Computed values

## rearranged form of amorphous HfO2 with F, then modified (O replaced by 2 F: 5.0 per nm²), recoil ejection of HfF5 from the surface, whole HfF5 group kicked away from the surface along its normal, ligands shared with neighbours included, 2 Hf-F and 4 F-Hf surface bonds, Hf 1.82 Å below the topmost atom, 1.19 nm² slab cell at 0 K
r²SCAN results
remark: a learned potential made the glass
mean Hf–F anchoring bond length, pre-kick: 2.17 angstrom
mean F–Hf anchoring bond length, pre-kick: 2.08 angstrom
group-internal mean Hf–F bond length, pre-kick: 2.04 angstrom
net charge of the group from Bader analysis before the impulse: -0.69 e
net atomic charge from Bader analysis of the Hf atom about to be kicked: 2.81 e
avg. Bader charge (bonded F neighbors, pre-kick): -0.77 e